a free-standing (112) film of 8 cation layers cut from tetragonal (P42/nmc) HfO2, indexed on a 3.6 × 3.6 × 5.2 Å cell, with 1 × (O replaced by NH) on each face per 36 Å² cell by r2SCAN+rVV10 (remark: not checked against measurements; it may have no barrier to the lower form; only metastable) -> mean bond length of N bound to 4 cations (inside the film) 2.12 Å, mean Bader charge of N bound to 4 cations (inside the film) -1.64 e